Simulation summary

compound  system  theory  remark  result
clean Cu(111) surface  HfCl4 adsorbed on a full inhibitor layer of FC6H4NH2 (bound by FC6H4NH2 → C6H5NF* + ½ H2; 5.4 per nm²), A = 1.48 nm², P = 10 Pa  transition-state theory on optB88-vdW//r²SCAN+rVV10  not checked against measurements; with estimated vibrations  log10(equilibrium coverage) of the molecularly adsorbed species at 250 °C, as a fraction of sites and with reactions neglected -7.9
clean Ru(0001) surface  tricarbonyl(trimethylenemethane)ruthenium adsorbed on a full inhibitor layer of diethyl sulfide (bound by Et2S → C2H5S* + C2H5*; 2.5 per nm²), A = 1.57 nm², P = 10 Pa  transition-state theory on r²SCAN+rVV10  not checked against measurements; with estimated vibrations  log10(equilibrium coverage) of the molecularly adsorbed species at 250 °C, as a fraction of sites and with reactions neglected -7.9
W(110), with half a layer of O in threefold hollows (2×1)  MoO2Cl2 adsorbed on a full inhibitor layer of (dimethylamino)trimethylsilane (bound by SiMe3(NMe2) → SiC3H9* + C2H6N*; 1.2 per nm²), less one molecule per cell,, 1.70 nm² cell, gas at 10 Pa  transition-state theory on optB88-vdW//r²SCAN+rVV10  not checked against measurements; with estimated vibrations  log10(equilibrium coverage) of the molecularly adsorbed species at 400 °C, as a fraction of sites and with reactions neglected -0.3
amorphous SiO2 surface with a Si-CH3 density of 4.1 nm⁻²  bis(ethylbenzene)molybdenum adsorbed, A = 1.45 nm², P = 10 Pa  transition-state theory on r²SCAN+rVV10  not checked against measurements; one patch of a glass that a learned potential made; the slab may have a lower form  log10(equilibrium coverage) of the molecularly adsorbed species at 250 °C, as a fraction of sites and with reactions neglected -8.1
amorphous HfO2 surface with an OH density of 6.7 nm⁻²  tetraisopropoxohafnium adsorbed on a full inhibitor layer of aniline (bound by aniline + OH* → C6H6N* + H2O; 4.2 per nm²), A = 1.19 nm², P = 10 Pa  transition-state theory on rev-vdW-DF2//r²SCAN+rVV10  not checked against measurements; crowded by its periodic images; one patch of a glass that a learned potential made; with estimated vibrations  log10(equilibrium coverage) of the molecularly adsorbed species at 250 °C, as a fraction of sites and with reactions neglected -8.5
silicon (100)-(2×1) surface in which every dimer carries one NH2 group and one hydrogen atom (NH2 always on the same side of the row)  HfCl4 adsorbed, A = 1.18 nm², P = 10 Pa  transition-state theory on rev-vdW-DF2//r²SCAN+rVV10  not checked against measurements  log10(equilibrium coverage) of the molecularly adsorbed species at 250 °C, as a fraction of sites and with reactions neglected -0.4
clean (100)-oriented TiN surface  tricarbonyl(trimethylenemethane)ruthenium adsorbed on a full inhibitor layer of isopropanol (bound by iPrOH → C3H7O* + ½ H2; 5.0 per nm²), less one molecule per cell,, A = 1.78 nm², P = 10 Pa  transition-state theory on rev-vdW-DF2//r²SCAN+rVV10  not checked against measurements; its electronic state is in doubt; with estimated vibrations  log10(equilibrium coverage) of the molecularly adsorbed species at 250 °C, as a fraction of sites and with reactions neglected -10.0
hydroxylated monoclinic ZrO2 (-111) surface with a bridging OH density of 4.5 nm⁻²  tris(acetylacetonato)ruthenium adsorbed, A = 1.33 nm², P = 10 Pa  transition-state theory on optB88-vdW//r²SCAN+rVV10  not checked against measurements; a lower, reacted state exists  log10(equilibrium coverage) of the molecularly adsorbed species at 250 °C, as a fraction of sites and with reactions neglected -3.3